formula & space group & case & functional & remark & defect–dislocation interaction energy at defect charge q = 0, with attraction counted as positive [eV] \\
\hline
Si & Fd-3m, No. 227 & Sn substituting for Si at the Lomer dislocation, Burgers vector 1/2⟨110⟩, line along ⟨110⟩, glide plane (001), core structure: 5/7 ring, one defect per 15.4 Å of line & DFT-r2SCAN & this method missed its lab check; the crystal between the cell's cores is strongly sheared & 0.99 \\